DFT (PBE) run on Ca2Zn3Al (R-3m) finished: calculated band gap = 0.00 eV
r2SCAN+U run on Sc₂CrO₅ (No. 44) (remark: the magnetic order is undecided) finished: largest atomic moment = 1.59 μB, magnetisation = 0.24 T, lead of parallel spins over the best other order = 0.0 meV per magnetic atom